Simulation summary

crystal  symmetry  functional  remark  highest Γ-point phonon frequency [cm⁻¹]
ZrTe  P-6m2  HSE06 hybrid DFT  without LO-TO splitting  212